rhombohedral Si5C2Ge2Sn (R3m) was studied in r2SCAN+SOC, where its DOS near EF (about ±0.2 eV) equals 0.205 states/eV per atom.
Within mBEEF, orthorhombic intermetallic MoPt2Cu (Pmmm) is found to have a DOS near EF (about ±0.2 eV) of 0.657 states/eV per atom and a ⟨vF⟩ of 4.926 10⁵ m/s.
Within LDA, orthorhombic copper zinc antimonide CuZnSb (Cmcm) (cell parameters taken from CuZnBi) is found to have a DOS near EF (about ±0.2 eV) of 0.287 states/eV per atom.
Sc3PtZn3Si2 (P-62m) was studied in r2SCAN+SOC, where its DOS near EF (about ±0.2 eV) equals 0.364 states/eV per atom.